Simulation summary

Task: estimate the r²SCAN result for a Zn atom (bonded to 4 O; 2.91 Å from the defect) at interstitial H (charge +1; as a hydroxyl; nearest metals Ga at 2.4 Å, Zn at 2.4 Å, Zn at 2.6 Å, Zn at 2.9 Å and Zn at 3.2 Å) in amorphous InGaZnO4 (cooled at 270 K/ps) (remark: not checked against measurements; a learned potential made the glass; without the cell's charged background, about 0.2 eV higher per unit of positive charge; with the core hole its sign may differ).
Answer: initial-state Zn 1s binding-energy shift (relative to its element's mean in the defect-free film) 0.00 eV and initial-state Zn 1s binding-energy shift (relative to the same atom without the defect) 0.06 eV

Task: estimate the harmonic transition-state theory on rev-vdW-DF2 result for the conversion of one adsorbed N2H4 to 2 adsorbed NH2 species on the ruthenium (0001) surface precovered by NH at an areal density of 5.9 per nm² (in-plane cell area 1.02 nm²) (remark: this method missed its lab check on clean surfaces' barriers).
Answer: log10 of the forward rate constant in s⁻¹ (200 °C) 10.6, log10 of the forward rate constant in s⁻¹ (300 °C) 11.0 and log10 of the forward rate constant in s⁻¹ (400 °C) 11.4

Task: estimate the ωB97X-D3(BJ) result for gaseous HfF2(NMe2)⁺ (singlet, cation of: (dimethylamido)difluorohafnium).
Answer: Hf-F distance (center to ligand) 1.877 Å, Hf-N distance 1.938 Å, F-Hf-F angle 120 degrees, smallest F-Hf-N angle 109 degrees and largest F-Hf-N angle 110 degrees

Task: estimate the HSE06 on r2SCAN geometries result for As on Si's site at the 90° Shockley partial in Si (Fd-3m) (Burgers vector 1/6⟨112⟩, line along ⟨110⟩, glide plane (111), core structure: glide set, with the double-period reconstruction, one defect per 15.4 Å of line) (remark: not checked against measurements).
Answer: most stable charge state (at the core, Fermi level at mid-gap) 1 e and most stable charge state (in the bulk, Fermi level at mid-gap) 1 e

Task: estimate the transition-state theory on r2SCAN+rVV10 result for bis(ethylcyclopentadienyl)ruthenium adsorbed on a full inhibitor layer of butyltrihydroxysilane (bound by Si(nBu)(OH)3 → SiC4H11O3* + ½ H2; 5.6 per nm²), less one molecule per cell, on clean TiN(100) (1.78 nm² supercell, gas pressure 10 Pa) (remark: not checked against measurements; with estimated vibrations).
Answer: log10 of the equilibrium fractional coverage by the intact molecule, ignoring reactions (250 °C) -8.9

Q: What does LC-ωPBE-D3(BJ)/SMD//B3LYP-D4 give for the cleavage of the Si–Ge bond by aqueous F⁻ in the Si(GeH3)2(OH)-GeH3 cluster model of SiGe (3 added explicit waters, c(etchant) = 1 mol/L, along the associative path) (remark: this method missed its lab check)?
A: The Gibbs energy of the reactant complex relative to the separated reactants (25 °C) is 22.9 kJ/mol, the Gibbs energy of the first transition state relative to the separated reactants (Si-F forms, 25 °C) is 58.8 kJ/mol, the Gibbs energy of the first intermediate relative to the separated reactants (adduct, 25 °C) is 45.8 kJ/mol, the Gibbs energy of the second intermediate relative to the separated reactants (with the bond broken and a new group on the center, 25 °C) is 68.6 kJ/mol, the Gibbs energy of the third transition state relative to the separated reactants (H transfer, 25 °C) is 62.1 kJ/mol and the Gibbs energy of the product complex relative to the separated reactants (25 °C) is -26.9 kJ/mol.

Task: estimate the r²SCAN result for silicon-doped HfO2 in the polar Pca2_1 phase, Si on 6.25% of cation sites (coherent with the (001) plane of the polar phase at -1% biaxial strain, in its own most stable orientation, one SQS supercell (Hf30Si2O64)) (remark: not checked against measurements).
Answer: energy relative to the polar Pca21 film 0.0 meV per formula unit

Task: estimate the ωB97M-V/SMD//B3LYP-D4 result for the third transition state in the aqueous oxidation of the Si-Si bond of SiH2(OH)-SiH(SiH3)2 (a cluster model of silicon) by H2O2 (3 further explicit waters, etchant at 1 mol/L, multistep oxidation; at this point: Si-O forms, Si-Si breaks, O-O breaks and H transfer).
Answer: Si-Si Wiberg bond order (bond to the leaving group) 0.65, intrinsic atomic orbital charge on the central Si 1.03 e and intrinsic atomic orbital charge on the leaving Si -0.02 e

Task: estimate the PBEsol on r2SCAN+rVV10 geometries result for Sr in place of Hf at the 180° domain wall on (010) in polar orthorhombic (Pca21) Hf0.5Zr0.5O2 (with the tetragonal pattern kept and the polar layers in register, cations ordered in planes that alternate along c, charge -2, defect at (0, 0, 0) of the non-polar parent's cell, one defect per 53 Å² of wall) (remark: not checked against measurements; the wall slides freely from some places; the wall is held partway through a step, so it depends on the defects' spacing; uncorrected for its images' field, which can attract the wall).
Answer: binding energy to the wall (positive if they attract) 0.223 eV

Task: estimate the ωB97M(2)//PBE0-D3(BJ) result for the gas-phase reaction W(NtBu)2(OEt)2 → W(NtBu)2(OEt) + OEt (remark: not checked against measurements).
Answer: bond dissociation enthalpy at 298 K 429.5 kJ/mol

Task: estimate the r²SCAN result for an oxygen interstitial defect in TiSi2 (Fddd, No. 70) (lattice parameters ordered a < b < c).
Answer: relaxation volume (192-site supercell) 9.8 Å³, distance from the defect atom to the nearest Si atom 1.75 Å and Bader charge of the O defect atom -1.71 e

Task: estimate the rev-vdW-DF2//r2SCAN+rVV10 result for La(iPrCp)3 adsorbed on α-cristobalite SiO2(101) with 4.9 single silanols per nm² (adsorbed as the whole molecule, 0.61 per square nanometre) (remark: the same calculation in r2SCAN+rVV10 missed its lab check).
Answer: adsorption energy (negative if bound) -1.34 eV

Q: What does ωB97M-V//PBE0-D3(BJ) give for the gas-phase reaction Ge(NMe2)2(OH)2 → Ge(NMe2)2(OH) + OH (remark: not checked against measurements)?
A: The bond dissociation enthalpy at 298 K is 430.6 kJ/mol, the Gibbs energy of reaction at 298 K and 1 bar is 383 kJ/mol, the Gibbs energy of reaction at 500 K and 1 bar is 349 kJ/mol and the Gibbs energy of reaction at 700 K and 1 bar is 315 kJ/mol.

Task: estimate the r²SCAN result for the Ni adatom on the Ni/Si-terminated (010) surface of MnP-type NiSi (without surface reconstruction) (remark: not checked against measurements; its lowest form is Si vacancy plus Si on Ni's site plus 2 × Ni adatom; this ideal face wouldn't be stable in equilibrium).
Answer: effective formation energy (against the bulk, stoichiometric crystal at 300 °C) 0.13 eV

Task: estimate the r2SCAN+rVV10 result for the reaction Hf(NMe2)4 → HfC8H24N4(H)* (in which the surface's O-H bond parts, with what it took from the surface in brackets; Hf(NMe2)4 = tetrakis(dimethylamido)hafnium) at a full inhibitor layer of acetylacetone (enol) (bound by Hacac + OH* → C5H7O2* + H2O; 3.3 per nm²) on a-HfO2 (6.7 OH/nm²) (A = 1.19 nm² per cell) (remark: one patch of a glass that a learned potential made).
Answer: reacting N-H distance at the transition state 1.48 Å and reacting O-H distance at the transition state 1.12 Å

Task: estimate the r²SCAN result for a Ge dangling bond bonded to two Si atoms and one Ge atom near the interface between SiO2 and fully relaxed Si0.25Ge0.75(001) (located in Si0.25Ge0.75, interface 1 at a distance of 0.9 Å) (remark: one site in one model; shallow levels aren't counted).
Answer: stable charge with the Fermi level at the VBM of Si0.25Ge0.75 0.00 e and stable charge with the Fermi level at the CBM of Si0.25Ge0.75 -1 e

Q: What does r²SCAN give for diffusion of interstitial nitrogen in alpha-Al2O3 (path: the lowest for long-range travel, charge -3) (remark: not checked against measurements)?
A: The migration barrier at a hydrostatic volume change of -1.5% is 2.537 eV, the migration barrier at a hydrostatic volume change of +1.5% is 2.451 eV, the migration barrier at -2% biaxial strain in the (001) plane is 2.477 eV, the migration barrier at +2% biaxial strain in the (001) plane is 2.467 eV, the migration barrier at -1% strain under uniaxial stress along [100] in the most favourable orientation is 2.414 eV and the migration barrier at +1% strain under uniaxial stress along [100] in the most favourable orientation is 2.467 eV.

Q: What does B3LYP-D4/C-PCM give for the first transition state in the aqueous cleavage of the Si-H bond of Si(GeH3)2F-H (a cluster model of SiGe) by OH⁻ (3 further explicit waters, etchant at 1 mol/L, associative path; at this point: Si-O forms and 2 H transfers)?
A: The Si-H distance (bond to the leaving group) is 1.480 Å, the magnitude of the imaginary frequency is 799 cm-1, the Si-O distance (forming bond) is 2.513 Å and the angle between the forming bond and the bond to the leaving group is 75 degrees.

Task: estimate the r2SCAN+rVV10//rev-vdW-DF2 result for adsorbed CHCHCHCHCHCH on Mo(110) (remark: the same calculation in rev-vdW-DF2 missed its lab check).
Answer: formation energy (against CH4(g) and H2(g)) 4.14 eV

Q: What does DFT-LDA give for monoclinic Hf0.5Zr0.5O2 of space group P21/c doped with Ga (3.12% of cation sites) and Sc (3.12% of cation sites), compensated by vacancies on 1.56% of O sites (stress-free, Hf15Zr15GaScO63 SQS supercell, one configuration) (remark: not checked against measurements)?
A: The shortest edge of the pseudocubic cell is 5.071 Å, the middle edge of the pseudocubic cell is 5.145 Å and the longest edge of the pseudocubic cell is 5.220 Å.

Task: estimate the r2SCAN with HSE06 band edges result for a fluorine interstitial defect in ZrO2 (Pca21, No. 29) (remark: a lower state may be missing).
Answer: zero phonon line (electron capture at charge 0) 4.14 eV, relaxation energy (electron capture at charge 0) 1.59 eV, mean phonon energy (electron capture at charge 0) 61 meV, classical barrier to nonradiative capture (electron capture at charge 0) 1.03 eV and emission width at 300 K (electron capture at charge 0) 0.81 eV

Q: What does LDA on r2SCAN+rVV10 geometries give for a freestanding (112)-oriented tetragonal Hf0.5Zr0.5O2 (P42/nmc) thin film with a thickness of 8 cation layers (alternating Hf/Zr planes, 2 F substituting for each of 3 O per 37 Å² per side, indexed to a 3.6 × 3.6 × 5.2 Å cell) (remark: not checked against measurements; the film left that phase as it relaxed, and what it became depends on the search)?
A: The excess energy per surface area (mean of both faces, relative to the crystal and free HF and H2O at 0 K) is -1.184 J/m², the energy relative to the bulk monoclinic (P21/c) phase and free HF and H2O at 0 K is -254.1 meV per cation and the magnitude of the difference between its faces' vacuum levels is 0.01 eV.

Task: estimate the r2SCAN on HSE06 geometries result for O on C's site next to a vacancy of C in C (Fd-3m) (charge 0, spin 1, about C3v symmetry, nucleus: C with 4 C at 1.53 to 1.55 Å, 2.44 Å from the atom with the most spin, mean of 3 alike) (remark: in a test radical the isotropic part was over 25% off the all-electron value).
Answer: isotropic ¹³C hyperfine coupling a 14.9 MHz and axial ¹³C hyperfine coupling b (A∥ = a + 2b) 1.89 MHz

Q: What does CCSD(T)//PBE0-D3(BJ) give for the gas-phase reaction TiCl4(CO) → TiCl4 + CO (remark: not checked against measurements)?
A: The bond dissociation enthalpy at 298 K is -3.5 kJ/mol.